{"compound": "CH4 adsorbed on the hydroxylated (0001) surface of α-Al2O3 carrying 5.1 terminal and 5.1 bridging OH per nm²", "system": "associative (non-dissociative) adsorption at 0.73 nm⁻²", "method": "ωB97M-V//r2SCAN+rVV10", "remark": "not checked against measurements", "adsorption energy (negative if bound) [eV]": -0.16}
{"compound": "SiHMe3 adsorbed on Si(111), with one Cl on each top Si atom", "system": "associative (non-dissociative) adsorption at 0.87 nm⁻²", "method": "HSE06-D3//r2SCAN+rVV10", "remark": "not checked against measurements", "adsorption energy (negative if bound) [eV]": -0.34}
{"compound": "PH3 on fluorinated hexagonal-phase La2O3(0001) with F at a surface density of 15.0 nm⁻²", "system": "associative (non-dissociative) adsorption at 0.83 nm⁻²", "method": "ωB97M-V//r2SCAN+rVV10", "remark": "not checked against measurements; one of several forms of this termination; the surface is metastable, as it has a lower form", "adsorption energy (negative if bound) [eV]": -0.46}
{"compound": "Rh(EtCp)(cod) adsorbed on Rh(211) precovered with 7.9 O per nm²", "system": "1.78 nm² cell, cod: 1,5-cyclooctadiene", "method": "r2SCAN+rVV10//rev-vdW-DF2", "remark": "the same calculation in rev-vdW-DF2 missed its lab check on clean surfaces; the slab's lower magnetic state isn't used", "adsorption energy (negative if bound) [eV]": -1.88}
{"compound": "HN(CH3)2 adsorbed on the Al-terminated Ni2Al3(10-11) surface", "method": "r2SCAN+rVV10//rev-vdW-DF2", "remark": "the same calculation in rev-vdW-DF2 missed its lab check", "adsorption energy (negative if bound) [eV]": -1.43, "formation energy (against CH4(g), NH3(g) and H2(g)) [eV]": 0.68}
{"compound": "Zr(NEtMe)4 adsorbed on bare β-Si3N4(0001)", "system": "coverage 0.67 per nm², intact", "method": "r2SCAN+rVV10", "remark": "not checked against measurements; partly dissociated, with a bond stretched by over 18%; the surface is metastable, as it has a lower form", "adsorption energy (negative if bound) [eV]": -8.33}
{"compound": "adsorbed HI on Ru(0001) with preadsorbed F at 11.8 atoms/nm²", "system": "periodic surface cell of 1.02 square nanometres", "method": "optB88-vdW//rev-vdW-DF2", "remark": "the same calculation in rev-vdW-DF2 missed its lab check on clean surfaces", "adsorption energy (negative if bound) [eV]": -0.55}
{"compound": "O3 on the hydroxylated MgO(111) surface (bridging OH, 13.1 per nm²)", "system": "associative (non-dissociative) adsorption at 1.09 nm⁻²", "method": "r2SCAN+rVV10", "remark": "not checked against measurements; the gap nearly closes, so it's sensitive to the cell and method", "adsorption energy (negative if bound) [eV]": -0.71}
{"compound": "adsorbed Al(C2H5)2Cl on the Al/Cu-terminated (001) facet of the η2 phase of CuAl (lattice parameters a > c > b)", "method": "r2SCAN+rVV10//rev-vdW-DF2", "remark": "the same calculation in rev-vdW-DF2 missed its lab check", "adsorption energy (negative if bound) [eV]": -2.02, "formation energy (against Al(s), CH4(g), HCl(g) and H2(g)) [eV]": 0.00}
{"compound": "AlH(CH3)2 adsorbed on Al-terminated RuAl(100) precovered with 14.9 Al per nm²", "system": "1.07 nm² cell", "method": "rev-vdW-DF2", "remark": "this method missed its lab check on clean surfaces; the layer is metastable", "adsorption energy (negative if bound) [eV]": -1.46, "change in adsorption energy from the clean surface (positive if weaker) [eV]": 0.53}
{"compound": "SiHCl3/AlN(10-10) adsorption system with a bare substrate", "system": "associative (non-dissociative) adsorption at 1.08 nm⁻²", "method": "HSE06-D3//r2SCAN+rVV10", "remark": "not checked against measurements; partly dissociated, with a bond stretched by over 18%; at best metastable, as a reacted form is lower in r2SCAN+rVV10", "adsorption energy (negative if bound) [eV]": -3.35}
{"compound": "WF6 on m-ZrO2(-111) bearing 2.3 singly coordinated OH, 2.3 bridging OH and 2.3 molecular H2O per nm²", "system": "associative (non-dissociative) adsorption at 0.75 nm⁻²", "method": "r2SCAN+rVV10", "remark": "not checked against measurements; partly dissociated, with a bond stretched by over 18%; a bond of the surface opens", "adsorption energy (negative if bound) [eV]": -2.78}
{"compound": "RuCp2 adsorbed on bare diamond(100), with symmetric dimers (2×1)", "system": "coverage 0.99 per nm², intact", "method": "r2SCAN+rVV10", "remark": "this method missed its lab check; partly dissociated, with a bond stretched by over 18%; at best metastable, as a reacted form is lower in r2SCAN+rVV10", "adsorption energy (negative if bound) [eV]": -4.44}
{"compound": "Mo(CO)6/GaN(10-10) adsorption system with a bare substrate", "system": "associative (non-dissociative) adsorption at 1.01 nm⁻²", "method": "RPBE-D3//r2SCAN+rVV10", "remark": "not checked against measurements", "adsorption energy (negative if bound) [eV]": -1.44}
{"compound": "HfCp(NMe2)3 adsorbed on bare InP(110)", "system": "associative (non-dissociative) adsorption at 0.68 nm⁻²", "method": "rev-vdW-DF2//r2SCAN+rVV10", "remark": "the same calculation in r2SCAN+rVV10 missed its lab check", "adsorption energy (negative if bound) [eV]": -1.11}
{"compound": "SF6 adsorbed on fluorinated bixbyite Y2O3(111), with 3.1 bridging F per nm²", "system": "coverage 0.52 per nm², intact", "method": "HSE06-D3//r2SCAN+rVV10", "remark": "not checked against measurements", "adsorption energy (negative if bound) [eV]": -0.49}
{"compound": "atomic I on mixed-terminated (Ni/Si) NiSi(111) precovered with 7.8 Ni/nm²", "system": "periodic surface cell of 1.16 square nanometres", "method": "r2SCAN+rVV10//rev-vdW-DF2", "remark": "the same calculation in rev-vdW-DF2 missed its lab check on clean surfaces", "adsorption energy (negative if bound) [eV]": -3.51, "change in adsorption energy from the clean surface (positive if weaker) [eV]": -0.60}
{"compound": "AlH(CH3)2 adsorbed on Al/Sc-terminated Al3Sc(111) precovered with 2.5 (MeCp) per nm²", "system": "periodic surface cell of 2.03 square nanometres", "method": "r2SCAN+rVV10//rev-vdW-DF2", "remark": "the same calculation in rev-vdW-DF2 missed its lab check on clean surfaces; the surface itself rearranges; the layer rearranges into a higher form than its reference, and a lower one may exist; may include a further rebuilding of the surface", "adsorption energy (negative if bound) [eV]": -1.37}
{"compound": "adsorbed BH3 on Mo(321) with preadsorbed Br at 7.2 atoms/nm²", "system": "periodic surface cell of 1.11 square nanometres", "method": "r2SCAN+rVV10//rev-vdW-DF2", "remark": "the same calculation in rev-vdW-DF2 missed its lab check on clean surfaces", "adsorption energy (negative if bound) [eV]": -2.64, "change in adsorption energy from the clean surface (positive if weaker) [eV]": 0.48}
{"compound": "HI adsorbate on delta-Ni2Si(100) indexed with b < a < c, Ni termination, precovered with I at 6.7 nm⁻²", "system": "periodic surface cell of 1.05 square nanometres", "method": "r2SCAN+rVV10//rev-vdW-DF2", "remark": "the same calculation in rev-vdW-DF2 missed its lab check on clean surfaces", "adsorption energy (negative if bound) [eV]": -0.44, "change in adsorption energy from the clean surface (positive if weaker) [eV]": 0.44}
{"compound": "Ru(acac)3 adsorbed on amorphous HfO2 with 6.7 OH per nm²", "system": "coverage 0.42 per nm², intact", "method": "r2SCAN+rVV10", "remark": "not checked against measurements; partly dissociated, with a bond stretched by over 18%; one small patch, and a learned potential made the glass", "adsorption energy (negative if bound) [eV]": -1.72}
{"compound": "SiMe3(NMe2) adsorbed on α-quartz SiO2(10-10) with 7.6 vicinal silanols per nm²", "system": "associative (non-dissociative) adsorption at 0.76 nm⁻²", "method": "ωB97M-V//r2SCAN+rVV10", "remark": "the same calculation in r2SCAN+rVV10 missed its lab check; at best metastable, as a reacted form is lower in r2SCAN+rVV10", "adsorption energy (negative if bound) [eV]": -0.87}
{"compound": "adsorbed CH3CH2I on Ir(111) with preadsorbed Cl at 7.8 atoms/nm²", "system": "periodic surface cell of 1.03 square nanometres", "method": "rev-vdW-DF2", "remark": "this method missed its lab check on clean surfaces; the search may have missed a lower arrangement of the layer", "adsorption energy (negative if bound) [eV]": -0.46, "change in adsorption energy from the clean surface (positive if weaker) [eV]": 0.71}
{"compound": "Ti(N(CH3)2)2Cl2 adsorbed on Si-terminated C54-TiSi2(111) precovered with 3.7 N(CH3)2 per nm²", "system": "periodic surface cell of 1.36 square nanometres", "method": "r2SCAN+rVV10//rev-vdW-DF2", "remark": "the same calculation in rev-vdW-DF2 missed its lab check on clean surfaces", "adsorption energy (negative if bound) [eV]": -0.53}